At the r²SCAN level, an O atom (bonded to 1 In and 2 Ga; to 2 In and 2 Ga without the defect; 3.05 Å from the defect) at an O vacancy holding one H (charge +1; as H on metal; the missing O was bonded to 2 In and 2 Zn; nearest metals In at 2.2 Å, Zn at 2.3 Å, Zn at 3.2 Å, In at 3.3 Å and Ga at 3.5 Å) in amorphous InGaZnO4 with a low mass density of 5.24 g cm⁻³ (remark: not checked against measurements; a learned potential made the glass; includes a lasting rearrangement of the glass; without the cell's charged background, about 0.2 eV higher per unit of positive charge; with the core hole its sign may differ) shows an O 1s XPS binding energy shift (initial-state approximation) referenced to the mean of all O sites in the defect-free film of 0.58 eV and an initial-state O 1s core-level binding energy shift relative to the same atom in the defect-free structure of 0.03 eV. At the r2SCAN on HSE06 geometries level, the vacancy-vacancy pair (VO–VSi) in low quartz (silicon(IV) oxide) (charge +1, spin 1/2, about C1 symmetry, nucleus: Si with 4 O at 1.57 to 1.90 Å, 1.9 Å from the atom with the most spin) (remark: this charge is never the stable one) shows a ∫(ρ↑ − ρ↓) dV over the atom's Voronoi cell of -0.005 electrons.